formula, symmetry, method, result
B2FeMo, #38, r2SCAN, g(EF) 0.40 per eV per atom
Mg2Sc3Y, #123, r2SCAN, maximum spin moment within an atomic sphere 0.27 Bohr magnetons
C2NOZr4, #10, r2SCAN, elastic stiffness C44 160 GPa; elastic stiffness C55 161 GPa; elastic stiffness C66 154 GPa; elastic stiffness C15 -17.6 GPa; elastic stiffness C25 17.1 GPa; elastic stiffness C35 2.7 GPa
Mg5Rh2, #194, r2SCAN, average Bader volume of Mg 7.4 Å³; average Bader volume of Rh 44.9 Å³
AlBaPt2Sn, #11, r2SCAN, EFG Vzz (Ba) -4.26 ×10²¹ V/m²; asymmetry parameter η of the Ba EFG tensor 0.14; magnitude of the Ba quadrupole coupling constant 24.3 MHz; highest pure quadrupole resonance frequency of barium 12.2 MHz; EFG Vzz (Al) 1.22 ×10²¹ V/m²; asymmetry parameter η of the Al EFG tensor 0.01
Pd7Sb2Zn, #139, r2SCAN, Pd 4d partial density of states at the Fermi level per eV per Pd atom 0.22; Zn 3d partial density of states at the Fermi level per eV per Zn atom 0.013; Sb 5s partial density of states at the Fermi level per eV per Sb atom 0.051; Sb 5p partial density of states at the Fermi level per eV per Sb atom 0.50
AgBi3Pd12, #123, r2SCAN, g(EF) 0.31 per eV per atom
FeGeLiO4, #74, r²SCAN+U, net magnetic moment μ 0.00 μ_B/atom
AgGaIn, #47, r2SCAN, worst-axis ρ0λ 14.0 ×10⁻¹⁶ Ω m²
Br3F2HRb6, #12, r²SCAN+rVV10, VB1–VB2 splitting 1.06 eV
C13H8ClNO3, #2, r²SCAN+rVV10 shifted to the HSE06 gap, long-wavelength index of refraction 1.90; ε∞ 3.59; n at 589 nm 2.00; birefringence in the long-wavelength limit 0.635; 589 nm birefringence 0.783; constringence 7.9
Ti2FeCoSb2, R3m, r2SCAN, elastic stiffness C11 217 GPa; elastic stiffness C12 84.7 GPa; elastic stiffness C13 83.2 GPa; elastic stiffness C33 223 GPa; elastic stiffness C44 78.9 GPa; elastic stiffness C14 2.1 GPa